Calculated properties

[MS1] Cu4Ni5Pd3Sn4 (Pmmm, no. 47): electronic density of states near the Fermi level (within about 0.4 eV) = 0.536 states/eV per atom